Calculated properties

DFT-r2SCAN run on NaTaPd6 in P4/mmm finished: decomposition energy (negative if stable) = -6 meV atom⁻¹, DOS at E_F = 0.60 per eV per atom